DFT results

At the TASK level, an O vacancy with added 2 H near the interface of amorphous Al2O3 on monolayer MoS2 (1.5 Å into the amorphous Al2O3 from interface 1) (remark: one site in one model; the passivant doesn't stay bonded at the defect; includes a wider rearrangement of the stack; an unsure charge correction; the same calculation in HSE06 missed its lab check) shows a (+4/+2) charge transition level above the VBM of monolayer MoS2 of 1.72 eV.